Calculations on La4O4Sb3 (#5) with PBEsol yield a lattice constant a of 4.079 Å, a lattice parameter b of 14.51 Å and a unit cell dimension c of 8.471 Å.
With PBEsol, we obtain for the (100) surface of Pt2Al (Pnma) (10.8 Å film) an electronic density of states near the Fermi level (within about 0.2 eV) of 0.407 states/eV per atom.
With r²SCAN, we obtain for P_Al⁰ (site 1 of 5) in ordered AlP0.75As0.25 (#38) (32 atoms/cell) an average outward displacement of the defect's nearest neighbors of 0.040 Å and a maximum displacement of a host atom from its unrelaxed position of 0.073 Å.
With PBEsol, we obtain for the (1 0 0) facet of AlBCu2S4 (#82) (12.7 Å thin film) (remark: doubtful: the cells may differ in a second way, such as a distortion that only some of them made, so their differences needn't come from the stated change) a valence band maximum below the vacuum level of 5.84 eV.
Calculations on HgS2TeZn2 (#156) with r2SCAN+D4 yield an enthalpy of formation of -0.57 eV/atom.
Calculations on the (1 1 0) facet of ordered Mg0.5Hg0.5Se (#122) (6.4 Å thin film) with HSE06 yield a computed minimum direct band gap of 2.425 eV.
With GAM, we obtain for the (1 0 0) facet of AgNbSe3 (#63) (6.9 Å thin film) (remark: doubtful: it includes the strain energy of another functional's geometry) an E_surf of 0.23 J/m².
With r2SCAN+rVV10, we obtain for Ni_Ge in beta-molybdenum digermanide (1/18 substitution) an electronic density of states near the Fermi level (within about 0.4 eV) of 0.388 states/eV per atom.